Calculated properties

| Crystal | Space group | System | Theory | Calculated band gap [eV] |
|---|---|---|---|---|
| Cu3AgN4C4O4 | P-1 | - | HSE06+D3(BJ) | 3.2 |
| La₃BiSe₂(101̄0) slab | P3̄m1 | d_slab = 15.2 Å | SCAN+rVV10 | 0.0 |
| HgZnTe₂(100) slab | Pmn2₁ | d_slab = 6.6 Å | LDA | 1.3 |
| Bi₄Se₇S | Cm | - | rMS-RPBEl | 0.9 |
| In₂GaP₂Sb(010) slab | Cm | d_slab = 4.2 Å | GW (G₀W₀@PBEsol) | 2.7 |
| In₂GaAlSe₆(010) slab | C2/c | d_slab = 8.2 Å | HSE06 | 1.4 |
| Ir₇Rh₃(010) slab | C2/m | d_slab = 3.8 Å | HSE03 | 0.0 |
| Ba₃SrAu₄Sn₂ | C2 | - | r2SCAN | 0.0 |
| NbMoAs₃ | Cm | - | HSE06 | 0.0 |
| Hf₂ZrN₂(112̄0) slab | R3m | d_slab = 8.0 Å | HSE12s | 0.0 |
| In2PSb | Cm | (010) surface, 10.9 Å film | HSE06 | 1.4 |
| Ba4Sr4SiGe3 | P-43m | - | HSE06 | 0.6 |